Computed values

At the RPBE-D3//r2SCAN+rVV10 level, SiMe3Cl adsorbed on hydroxylated β-Ga2O3(010), with 5.8 terminal OH and 5.8 bridging OH per nm² (coverage 0.73 per nm², intact) (remark: not checked against measurements; at best metastable, as a reacted form is lower in r2SCAN+rVV10) shows an adsorption energy, negative when adsorption is favourable of -0.59 eV.
According to r2SCAN+rVV10, CH3F/anatase-TiO2(101), clean surface (molecular adsorption, coverage 0.86 nm⁻²) (remark: not checked against measurements) has an adsorption energy, negative when adsorption is favourable of -0.68 eV.
According to RPBE-D3//r2SCAN+rVV10, C2H4 adsorbed on silanol-terminated α-quartz SiO2(0001), 9.7 geminal Si–OH nm⁻² (molecular adsorption, coverage 0.70 nm⁻²) (remark: the same calculation in r2SCAN+rVV10 missed its lab check) has an adsorption energy, negative when adsorption is favourable of -0.21 eV.
At the RPBE-D3//r2SCAN+rVV10 level, AlCl3 adsorbed at the bare (0001) face of β-Si3N4 (molecular adsorption, coverage 0.67 nm⁻²) (remark: not checked against measurements; counts from the monomer, though the vapour can be largely dimers; the surface is metastable, as it has a lower form; at best metastable, as a reacted form is lower in r2SCAN+rVV10) shows an adsorption energy, negative when adsorption is favourable of -3.63 eV.
At the rev-vdW-DF2 level, cyclo-CH2CH2CH2CHCH adsorbed on Ru(10-11) (remark: this method missed its lab check) shows a surface binding energy of the adsorbate, E_b (negative if bound) of -1.79 eV and a formation energy (reference species: CH4(g), H2(g)) of 3.02 eV.
According to RPBE-D3//r2SCAN+rVV10, RuCp2 adsorbed on fluorinated monoclinic HfO2(001), with 7.6 bridging F per nm² (coverage 0.95 per nm², intact) (remark: not checked against measurements; one of several forms of this termination; the surface is metastable, as it has a lower form) has an adsorption energy, negative when adsorption is favourable of -0.58 eV.
According to RPBE//rev-vdW-DF2, Al(Me-amd)(C2H5)2 adsorbed on Al/Rh-terminated RhAl(110) (Me-amd: N,N'-dimethylacetamidinate) (remark: the same calculation in rev-vdW-DF2 missed its lab check) has a surface binding energy of the adsorbate, E_b (negative if bound) of 0.41 eV and a formation energy (reference phases: Al(s), CH4(g), NH3(g), H2(g)) of 7.97 eV.
According to r2SCAN+rVV10//rev-vdW-DF2, the SiF2–TiSi2(131) adsorption system (Strukturbericht C54 substrate, Si/Ti termination, Miller indices in the a < b < c setting) (remark: the same calculation in rev-vdW-DF2 missed its lab check) has a surface binding energy of the adsorbate, E_b (negative if bound) of -2.98 eV and a formation energy E_f with respect to gaseous HF, SiH4 and H2 of -3.84 eV.